DFT results

ordered Al0.75Ga0.25O in C2, no. 5; DFT (PBEsol) (remark: doubtful); average electron effective mass: 0.87 m_e
ScSbTe3 in Pnma, no. 62; DFT (PBEsol) (remark: doubtful); average electron effective mass: 1.12 m_e
CaSb2O4 in C2/m, no. 12, free-standing 2D crystal, 2 layers; r2SCAN+rVV10; average electron effective mass: 0.70 m_e
silicon dioxide (SiO2) in P212121, no. 19; DFT (PBEsol); average electron effective mass: 0.54 m_e [experimental value: SiO2 (amorphous): electron mass = 0.5 m_e (film, tunnelling effective mass, thermally grown thin oxide, Fowler-Nordheim tunnelling)]
Ga3BP4 in Pmm2, no. 25; MVS; average electron effective mass: 0.47 m_e
ordered Cs0.5K0.5MgSb0.75As0.25 in I4mm, no. 107; DFT-LDA; average electron effective mass: 0.12 m_e
Li6Be3Si2Ge in Imm2; r2SCAN meta-GGA (remark: doubtful); average electron effective mass: 0.41 m_e
AgSbSe in Pnma; HSE06 hybrid DFT; average electron effective mass: 0.07 m_e
Al6AsP5 in R3; r2SCAN meta-GGA; average electron effective mass: 0.32 m_e
ordered Cs1.5Rb0.5TlCl5 in Pmm2, no. 25; r2SCAN meta-GGA; average electron effective mass: 0.68 m_e
InSb3S6 in P21/m, no. 11; rVV10; average electron effective mass: 0.39 m_e
ordered TaPtAl0.75In0.25 in P-43m, no. 215; r2SCAN meta-GGA; average electron effective mass: 0.20 m_e
ZnBeS2 in I-42d, no. 122; r2SCAN meta-GGA; average electron effective mass: 0.39 m_e
HgCd2Ag3P3S12 in C2, no. 5; DFT (PBEsol); average electron effective mass: 0.28 m_e
LaNiO6I in P312; DFT-LDA; average electron effective mass: 1.72 m_e
ordered CsHgBrI1.5Cl0.5 in Pm, no. 6; r2SCAN meta-GGA; average electron effective mass: 0.64 m_e
ordered In0.4Ga0.6As0.4Sb0.6 in Imm2, no. 44; HISS; average electron effective mass: 0.04 m_e
ordered Hg0.25Mg0.625Cd0.125Te in Pm, no. 6; HLE16; average electron effective mass: 0.17 m_e
Rb2CaH4 in I4/mmm; AK13 (remark: doubtful); average electron effective mass: 1.74 m_e
Cs4OBr2 in I4/mmm; DFT (PBEsol); average electron effective mass: 0.39 m_e
ordered Hf0.25Zr0.25Ti0.5S2 in C2/m, no. 12, free-standing 2D crystal, 1 layer; rVV10 (remark: doubtful); average electron effective mass: 0.53 m_e
ordered KMgAs0.5Sb0.5 in P4mm, no. 99; HSE06 hybrid DFT; average electron effective mass: 0.18 m_e
ordered Mg0.5Hg0.25Zn0.25S in P3m1, no. 156; r2SCAN meta-GGA; average electron effective mass: 0.22 m_e
Cs2SeTeS in Cc, no. 9; DFT (PBEsol); average electron effective mass: 0.52 m_e
RaI3Br in P1, no. 1; r2SCAN meta-GGA; average electron effective mass: 1.36 m_e
SrLi2Na2P2 in R-3m, no. 166; SCAN+rVV10; average electron effective mass: 0.42 m_e
Ge2SSe in P21/c; rev-vdW-DF2; average electron effective mass: 0.26 m_e
CdPSe2S in C2/m, no. 12, free-standing 2D crystal, 2 layers; rVV10; average electron effective mass: 0.17 m_e
ordered RbBe4As2.5P0.5 in P2/m, no. 10; r2SCAN meta-GGA; average electron effective mass: 0.32 m_e
ordered Na0.5Li0.5O in P63/mmc, no. 194; WC; average electron effective mass: 0.54 m_e
ordered CsK0.25Rb0.75HgTe in P222, no. 16; r2SCAN meta-GGA (remark: doubtful); average electron effective mass: 0.53 m_e
V2O5 in P21/c, sheet, 1 layer; rVV10; average electron effective mass: 0.84 m_e